{"compound": "hydroxylated monoclinic HfO2(001), with 7.6 bridging OH per nm², then modified (OH replaced by Cl: 0.9 per nm²)", "system": "recoil ejection of HfCl from the surface, 18.21 eV recoil along the outward surface normal applied to HfCl as a unit, bridging ligands included, 5 Hf-O and 1 Cl-Hf surface bonds, Hf 1.80 Å beneath the topmost atom, 1.06 nm² supercell, T = 0 K, single MD trajectory", "method": "r2SCAN molecular dynamics", "remark": "may be off, as the trajectory didn't conserve energy well", "potential energy gain after 13.3 fs [eV]": 1.78, "potential energy gain after 26.8 fs [eV]": 3.67, "potential energy gain after 41.8 fs [eV]": 5.48, "potential energy gain after 59.8 fs [eV]": 8.18, "potential energy gain after 80.8 fs [eV]": 10.67, "potential energy gain after 107.8 fs [eV]": 12.15}
{"compound": "adsorbate-free TiN(100)", "system": "one impact of a neutral 25 eV Cl atom, incidence angle 0° from the normal, aimed 0.1 Å from the highest Ti, line passing an Ti (depth 0.2 Å) at 0.10 Å and an N (depth 2.2 Å) at 0.10 Å, 0 K, depths below the host's topmost atom, negative if above", "method": "r2SCAN molecular dynamics", "remark": "one trajectory, not a mean", "potential energy gain after 0.7 fs [eV]": -2.80, "potential energy gain after 5.8 fs [eV]": -3.44, "potential energy gain after 10.9 fs [eV]": -3.55, "potential energy gain after 16.2 fs [eV]": 4.74, "potential energy gain after 20.3 fs [eV]": 16.46, "potential energy gain after 31.9 fs [eV]": 7.36}
{"compound": "clean Al(110) + 13.3 F/nm²", "system": "recoil ejection of AlF from the surface, single trajectory, E_recoil = 12.36 eV, whole-group kick of AlF (shared ligands counted) outward along the normal, 1 Al-Al + 5 Al-F + 1 F-Al anchoring bonds, Al depth 2.37 Å below the highest atom, 0.90 nm² cell at 0 K", "method": "r2SCAN molecular dynamics", "potential energy gain after 7.68 fs [eV]": 2.10, "potential energy gain after 16.6 fs [eV]": 4.81, "potential energy gain after 27.33 fs [eV]": 6.06, "potential energy gain after 39.33 fs [eV]": 6.32, "potential energy gain after 55.7 fs [eV]": 7.03, "potential energy gain after 76.85 fs [eV]": 7.79}
{"compound": "Si(111), with one H on each top Si atom", "system": "one impact of a neutral 25 eV Ar atom, incident along the normal, on a line that passes 1.72 Å from H 1.5 Å above the top and 1.72 Å from Si at the top, slab at 0 K, depths below the host's highest atom, negative above it", "method": "r2SCAN molecular dynamics", "remark": "one trajectory, not a mean", "potential energy gain after 39.7 fs [eV]": 9.33, "potential energy gain after 47.6 fs [eV]": 9.70, "potential energy gain after 75.4 fs [eV]": 16.78, "potential energy gain after 205.8 fs [eV]": 15.49, "potential energy gain after 369.1 fs [eV]": 13.61, "potential energy gain after 532.1 fs [eV]": 11.13}
{"compound": "bare Ru(0001) slab", "system": "one impact of a neutral 50 eV Ar atom, normal incidence, impact parameters 1.49 and 1.54 Å to two top-layer Ru atoms, slab at 0 K, depth measured from the topmost host atom, positive inward", "method": "r2SCAN molecular dynamics", "remark": "one trajectory, not a mean", "potential energy gain after 639.2 fs [eV]": 9.66}
{"compound": "bare Cu(111) slab", "system": "one impact of a neutral 25 eV Ar atom, normal incidence, impact parameters 0.71 and 1.90 Å to two top-layer Cu atoms, slab at 0 K, depth measured from the topmost host atom, positive inward", "method": "r2SCAN molecular dynamics", "remark": "one trajectory, not a mean", "potential energy gain after 541.6 fs [eV]": 4.22}
{"compound": "SiO2 α-cristobalite (101) with 4.9 Q3 silanols per nm², subsequently modified by adding 0.6 HCl per nm²", "system": "recoil ejection of SiCl from the surface, SiCl with 3 Si-O bonds to the surface given 41.5 eV of translational energy straight out along the normal, its Si starting 3.51 Å under the highest atom, single run in a 1.63 nm² cell at 0 K", "method": "r2SCAN molecular dynamics", "potential energy gain after 4.82 fs [eV]": 2.78, "potential energy gain after 9.72 fs [eV]": 7.47, "potential energy gain after 14.73 fs [eV]": 11.19, "potential energy gain after 20.75 fs [eV]": 13.54, "potential energy gain after 26.05 fs [eV]": 14.90, "potential energy gain after 32.43 fs [eV]": 16.37}
{"compound": "bare W(100) slab", "system": "one impact of a neutral 25 eV He atom, normal incidence, impact parameters 1.86 and 1.99 Å to two top-layer W atoms, slab at 0 K, depth measured from the topmost host atom, positive inward", "method": "r2SCAN molecular dynamics", "remark": "one trajectory, not a mean", "potential energy gain after 0.4 fs [eV]": 0.07, "potential energy gain after 2.3 fs [eV]": 0.22, "potential energy gain after 4.1 fs [eV]": 0.60, "potential energy gain after 6 fs [eV]": 1.40, "potential energy gain after 8 fs [eV]": 3.00, "potential energy gain after 10 fs [eV]": 5.64}
{"compound": "bare NiSi(010), in the setting Pnma, whose b is the shortest axis", "system": "recoil ejection of Si from the surface, kick 25° from the outward normal at a random open azimuth to the Si atom, which has 4 Si-Ni and 1 Si-Si bonds to the surface and lies 0.01 Å below the highest atom, 1.13 nm² cell at 0 K, one trajectory after a recoil of 9.137 eV", "method": "r2SCAN molecular dynamics", "potential energy gain after 8.03 fs [eV]": 0.57, "potential energy gain after 15.21 fs [eV]": 1.39, "potential energy gain after 22.84 fs [eV]": 2.30, "potential energy gain after 31.05 fs [eV]": 3.25, "potential energy gain after 41.58 fs [eV]": 4.15, "potential energy gain after 54.81 fs [eV]": 4.85}
{"compound": "rearranged form of amorphous Al2O3 with F", "system": "one impact of a neutral 50 eV Ar atom, incident along the normal, on a line that passes 0.41 Å from Al 1.6 Å below the top and 1.94 Å from O 0.8 Å below the top, slab at 0 K, depths below the host's highest atom, negative above it", "method": "r2SCAN molecular dynamics", "remark": "one trajectory, not a mean; a learned potential made the glass", "potential energy gain after 355 fs [eV]": 13.15, "potential energy gain after 521.1 fs [eV]": 7.97}
{"compound": "Ge(100)-(2×1) with SH- and H-capped dimer ends, the SH ends all on one side of the row", "system": "recoil ejection of H from the surface, PKA: outermost H with 1 H–S bond to the surface, E_PKA = 4.562 eV, direction: outward normal, cell: 1.28 nm², temperature: 0 K, one trajectory", "method": "r2SCAN molecular dynamics", "potential energy gain after 1.86 fs [eV]": 0.54, "potential energy gain after 3.95 fs [eV]": 1.82, "potential energy gain after 6.58 fs [eV]": 2.91, "potential energy gain after 11.15 fs [eV]": 3.50, "potential energy gain after 18.01 fs [eV]": 3.71}
{"compound": "molybdenum (110) with 0.5 monolayer of adsorbed oxygen in threefold hollow sites, forming a (2×1) superstructure", "system": "one impact of a neutral 35 eV Ar atom, 0° incidence, targeted 0.1 Å from the highest atom, which is O, passing 0.10 Å from O 1.1 Å over the top and 1.65 Å from Mo level with the top, 0 K slab, z positive into the surface from the host's highest atom", "method": "r2SCAN molecular dynamics", "remark": "one trajectory, not a mean", "potential energy gain after 1 fs [eV]": -0.01, "potential energy gain after 6 fs [eV]": 0.12, "potential energy gain after 11 fs [eV]": 1.70, "potential energy gain after 16.1 fs [eV]": 8.50, "potential energy gain after 23.1 fs [eV]": 16.58, "potential energy gain after 52.8 fs [eV]": 13.25}